formula; functional; remark; low-frequency dielectric constant
glassy Al0.54La0.25Y0.13Hf0.08Ox; r2SCAN; a learned potential made the glass; 15.9
amorphous Hf36Zr35Al29 oxide; r2SCAN; a learned potential made the glass; 17.2